Calculated properties

With r2SCAN meta-GGA, we obtain for NaIn2SbO6 [R3] a ΔE_hull of 32 meV atom⁻¹, an atomization energy per atom of 4.33 eV/atom, a calculated density of 6.18 g/cm^3 and a ΔHf (incl. SOC) of -1.782 eV/atom.